{"compound": "Cd3WN4", "space_group": "Pmn21", "method": "LDA", "remark": "doubtful", "harmonic mean of the directional hole effective masses [m₀]": 1.303}
{"compound": "Ba2HfZrS6", "space_group": "P21/c", "method": "PBEsol", "harmonic mean of the directional hole effective masses [m₀]": 0.337, "formation energy referenced to the Pnma phases of BaZrS3 and BaHfS3 [meV/atom]": -0.406}
{"compound": "SnGe2O6", "space_group": "C2/c, #15", "method": "vdW-DF-C09", "harmonic mean of the directional hole effective masses [m₀]": 2.646}
{"compound": "alpha-GeSe", "space_group": "Pnma", "system": "sheet, 1 layer", "method": "SCAN", "remark": "doubtful", "harmonic mean of the directional hole effective masses [m₀]": 0.176}